Computed values

| crystal | symmetry | case | functional | remark | result |
|---|---|---|---|---|---|
| Ni2Al3 | P-3m1, No. 164 | Cl randomly substituted for Ni, Ni-site fraction 15%, overall site fraction 6.0/100 | PBEsol | the lattice partly rebuilt itself on relaxing | d_min(Cl–Cl) 2.88 angstrom; minimum Cl–Ni nearest-neighbor distance 2.34 angstrom; minimum Cl–Al nearest-neighbor distance 2.16 angstrom; d_min(Ni–Ni) 2.56 angstrom; minimum Ni–Al nearest-neighbor distance 2.24 angstrom; d_min(Al–Al) 2.44 angstrom |
| β-Si3N4(0001) (NH2: 6.0/nm², NH: 6.0/nm²) | - | reaction N-H* + SiH3Cl → N-SiH3* + HCl (first ligand exchange), cell area 1.50 nm² | transition-state theory on HSE06-D3(BJ)//r2SCAN+rVV10 with a CCSD(T) cluster correction | r2SCAN+rVV10 missed its lab check on barriers; this method's largest rise lies between other states | base-10 logarithm of the rate constant (in s⁻¹) for surmounting the barrier from an intermediate at 100 °C 5.5; base-10 logarithm of the rate constant (in s⁻¹) for surmounting the barrier from an intermediate at 200 °C 7.0; base-10 logarithm of the rate constant (in s⁻¹) for surmounting the barrier from an intermediate at 300 °C 7.9; base-10 logarithm of the rate constant (in s⁻¹) for surmounting the barrier from an intermediate at 400 °C 8.6 |
| reaction TiCpCl3* + H* → TiCpCl2* + HCl* on Si-terminated C54-TiSi2(111) precovered with 13.9 H per nm² | - | supercell area of 1.36 nm² | optB88-vdW//rev-vdW-DF2 | the same calculation in rev-vdW-DF2 missed its lab check on clean surfaces' barriers; the surface itself rearranges; may include a further rebuilding of the surface; the clean surface's value is doubtful; it binds differently on the clean surface | E_TS(covered) − E_TS(clean), both relative to the gas phase 0.52 eV |
| V_O with added H near the a-Al2O3/a-SiO2 interface | - | d_int = 1.2 Å (in a-Al2O3, from interface #2) | TASK | one site in one model; the passivant doesn't stay bonded at the defect; includes a wider rearrangement of the stack; an unsure charge correction; the same calculation in HSE06 missed its lab check | +3/+1 trap level above the valence band edge of amorphous Al2O3 1.57 eV |
| gaseous AsH(OiPr)2⁻ | - | doublet, anion of: diisopropoxyarsine | ωB97X-D3(BJ) | - | lowest Hirshfeld spin population on one isopropoxo ligand 0.11; highest Hirshfeld spin population on one isopropoxo ligand 0.12 |
| 2H-MoTe2 | P63/mmc | Gd on Mo's site | G₀W₀@r2SCAN + r2SCAN+rVV10 relaxation energies | a charge may not be stable; not converged with the cell's size; not checked against measurements; 4f levels left out | transition level ε(-2/-3) measured from the VBM 0.98 eV |
| aqueous cleavage of the Hf-N bond of Hf(NH2)3-NHHf(NH2)3 (a cluster model of a nitrogen-rich nitride of Hf) by HF2⁻ | - | explicit solvation by 3 extra H2O, etchant conc. 1 M, alternate mechanism to the lowest found, via initial addition of the new ligand to the metal | PBE0-D3(BJ)/SMD//B3LYP-D4 | this method missed its lab check; the metal has fewer neighbors than in many solids, so may react far more easily than its film; the metal may hold too few waters; ωB97M-V's barriers on metals are below measured ones; forms with a further bridge, which can be much lower, were left out | ΔG‡ at 25 °C (maximum rise in G from the reactants or any prior minimum) 43.3 kJ mol⁻¹ |
| alpha-cristobalite SiO2 (101) surface carrying 4.9 × 10¹⁴ single silanols/cm² | - | band of the O-H stretch of OH bonded to Ga (2 modes per cell) at the reacting site before the step Ga-O-H* + HfCl4 → Ga-O-HfCl3* + HCl (earlier: GaMe3 binds at O-H and loses Me as CH4, then H2O replaces the grafted group's Me with OH, releasing CH4 (twice)), 1.6 nm² surface cell | PBEsol | another conformer than in r2SCAN+rVV10 | mean length of the bonds involved in the stretch 0.971 angstrom |
| the aqueous cleavage of the Si-N bond of Si(OH)F2-NHSiH3 (a cluster model of silicon nitride) by HF2⁻ with NH4⁺ | - | 3 further explicit waters, etchant at 1 mol/L, its parts already together, associative path | ωB97M-V/SMD//B3LYP-D4 | this method missed its lab check | electronic energy of INT3 (adduct) relative to the separated reactants -99.8 kJ mol⁻¹; electronic energy of the fourth transition state relative to the separated reactants (Si-N breaks and H transfer) -70.5 kJ/mol; electronic energy of the post-reaction complex with respect to the separated reactants -122.5 kJ mol⁻¹ |
| Mo(110)/wz-Al0.67Sc0.33N(0001)/Mo(110) heterostructure under short-circuit conditions | - | 8 cation planes thick, ordered alloy with zigzag chains of the rarer cation, bcc Mo strained to fit the film, abrupt single-domain model, with Pt in place of the metal of the electrode's first plane at its top interface, polarized away from the top interface | TASK on r2SCAN+rVV10 geometries | not checked against measurements; an electrode reconstructed | ΔΦ_Bn at the top interface vs. the unmodified interface 1.01 eV |
| adsorbed CF on a bare monoclinic HfO2 (-111) surface | - | molecularly adsorbed at 0.76 per nm² | r2SCAN+rVV10 | at best metastable, as a reacted form is lower in r2SCAN+rVV10; a bond of the surface opens | shortest interfacial C-Hf bond, adsorbate C to substrate Hf 2.25 angstrom; shortest interfacial C-O bond, adsorbate C to substrate O 1.39 angstrom; largest change in C-F bond length on adsorption 0.074 angstrom |
| β-Ga2O3 | C2/m | Be on Ga's site next to Ca on Ga's site, charge 0, at a 6-fold site of Ga and a 4-fold site of Ga, C1 symmetry | HSE06 at r2SCAN's lattice | - | ⟨d(Be–O)⟩ over 2 O neighbors of the defect Be 1.572 angstrom; d(O–O) at the defect 1.474 angstrom |
| ZrO2 | P21/c | baddeleyite structure, axes a < b < c, β = 99°, in tension along [010], other stresses relaxed | r²SCAN | - | lateral strain ε_lat normal to the plane containing the load axis and [100] at 1% longitudinal tensile strain -0.5 %; lateral strain ε_lat normal to the plane containing the load axis and [100] at 2.5% longitudinal tensile strain -1.1 %; lateral strain ε_lat normal to the plane containing the load axis and [100] at 5% longitudinal tensile strain -2.0 %; lateral strain ε_lat normal to the plane containing the load axis and [100] at 7.5% longitudinal tensile strain -2.6 %; lateral strain ε_lat normal to the plane containing the load axis and [100] at 8.8% longitudinal tensile strain -2.7 %; lateral strain ε_lat normal to the plane containing the load axis and [100] at 10% longitudinal tensile strain -2.8 % |
| a single Au adatom on Fe(100) | - | - | transition-state theory on RPBE | the same calculation in r2SCAN+rVV10 missed its lab check on barriers | adatom hop rate per path along the easy diffusion direction at 25 °C 37000 s⁻¹; adatom hop rate per path along the easy diffusion direction at 100 °C 1.2e+06 s⁻¹; adatom hop rate per path along the easy diffusion direction at 250 °C 6.9e+07 s⁻¹; adatom hop rate per path along the easy diffusion direction at 400 °C 6.3e+08 s⁻¹ |
| alpha-quartz GeO2 | - | magnesium substitutional on germanium (MgGe), charge -1, spin 1/2, about C2 symmetry, nucleus: O with 1 Ge at 1.74 Å and 1 Mg at 1.96 Å, with the most spin, mean of 2 alike | PBEsol on HSE06 geometries | - | isotropic ¹⁷O HFCC -17.1 MHz; ¹⁷O dipolar hyperfine coupling T (A∥ = a_iso + 2T) -62.1 MHz; ¹⁷O C_Q 7.18 MHz; ∫(ρ↑ − ρ↓) dV over the atom's Voronoi cell 0.420 electrons |
| amorphous In-Zn oxide (In:Zn = 2:1) | - | O atom (bonded to 2 In and 1 Zn; to 3 In and 1 Zn without the defect; 1.63 Å from the defect) at an O vacancy (charge 0; the missing O was bonded to 3 In and 1 Zn; nearest metals In at 2.0 Å, In at 2.1 Å, In at 2.5 Å, Zn at 2.8 Å and In at 3.0 Å) | r²SCAN | such values missed their lab check; a learned potential made the glass; it may ionize in a larger cell | ¹⁷O quadrupolar coupling constant C_Q -4.51 MHz; EFG asymmetry parameter η 0.88 |